Calculated properties

* monoclinic Dy6ReO12 in P21/c: HSE (remark: 4f levels left out) calculated Eg (direct) 1.87 eV
* α-zinc phosphate: GGA-PBEsol B0 42 GPa
* trigonal LiLaAlSbO6 in P312: DD-r²SCANH with spin-orbit coupling calculated E_gap 6.9 eV
* stannite Cu2CdSiTe4, temperature: 300: r²SCAN max. principal κL (300 K, BTE, r2SCAN) 5.17 W/mK, r2SCAN-BTE orientationally averaged lattice thermal conductivity at 300 K in the isotopically pure limit 4.93 W/mK, Γ_4ph/Γ_total of heat-carrying phonons at 300 K (r2SCAN, BTE) 16.9 %, phonon mean free path at 50% cumulative lattice thermal conductivity at 300 K (BTE, r2SCAN) 117.8 nm, lattice contribution to the thermal conductivity along a at 300 K (Boltzmann transport, r2SCAN functional) 5.17 W/mK, lattice thermal conductivity along the b axis at 300 K (BTE, r2SCAN) 5.17 W/mK